hexagonal cobalt (P6<sub>3</sub>/mmc, hexagonal), [-12-10] step on the (10-10) surface, 6-fold coordinated Co atom (cutoff 2.92 Å) on the unreconstructed (40-41) vicinal surface, monolayer-high steps, 15.8 Å wide terraces with closely spaced top two planes, edge termination second lowest in PBEsol energy, with 6-fold coordinated Co as its least coordinated atom by DFT (PBEsol) => outward displacement from the bulk site (normal to the vicinal surface) -0.21 Å, mean change in its bond lengths from the bulk -3.2 %, centre of its occupied d states (relative to the Fermi level) -1.98 eV, atomic magnetic moment 1.84 μB